According to r2SCAN+rVV10, a freestanding (001)-oriented monoclinic Hf0.5Zr0.5O2 (P21/c) thin film with a thickness of 6 cation layers (Hf and Zr in alternate planes, 2×1 cell, bare, doped with 1 La for Hf and 1 interstitial H per 53 Å² cell, dopants in the outermost cation layer at the face with the lower vacuum level before doping) (remark: this method missed its lab check) has a segregation energy from the film's middle (negative if favorable) of -2.700 eV per La.